Calculated properties

At the PBE+D3 level, antifluorite Li2S shows a conduction-band effective mass of 0.40 m_e.

According to GGA-PBE, B2 AuLi has an enthalpy of formation of -0.55 eV/atom.

According to B3LYP, GeHfO3 in Pm-3m has a calculated Eg of 2.93 eV.

At the LDA level, the niobium nickel silicide NbNiSi in F-43m shows a lattice parameter along the a axis of 5.568 angstrom, a calculated density of 6.914 g cm⁻³, a mean NN distance of 2.411 angstrom, a d_min(Si–first shell) of 2.411 angstrom and a maximum first-shell Si–neighbour separation r_max of 2.411 angstrom.

At the GGA-PBE level, GeC7 in P-43m (biaxially strained by -0.5% in the (001) plane) shows an atomic volume of 7.2 Å^3/atom.

According to LDA, ordered Mg0.4Cd0.2Zn0.4O in R3m (+2.25% (10-10) biaxial strain, out-of-plane dimension fixed) has a hole effective mass mh* harmonically averaged over directions of 0.494 m_e, an E_strained − E_unstrained of 11.44 meV atom⁻¹ and an average in-plane stress (tensile positive) of 6.316 GPa.

According to SevenNet-l3i5 (machine-learned potential), the cobalt nickel silicide CoNi3Si8 in Pm-3m has an atomic volume of 13.2 Å^3/atom.

At the SevenNet-l3i5 (machine-learned potential) level, the chromium iron ruthenium nitride Cr2FeRuN in P4/mmm (at 4.5 GPa) shows an atomic volume of 10.6 Å^3/atom.